With r2SCAN+U+rVV10, we obtain for Rb₃Hg₂MnCl₉ [P3̄m1, trigonal] a mean local plus induced spin moment per Mn atom of 5 μB.

Calculations on FeRhO₄ [P2₁/c, monoclinic] with r2SCAN+U yield a Fe-site Vzz of 2.95 ×10²¹ V/m², an EFG asymmetry (Fe) of 0.51, a Rh-site Vzz of -6.17 ×10²¹ V/m² and an EFG asymmetry (Rh) of 0.49.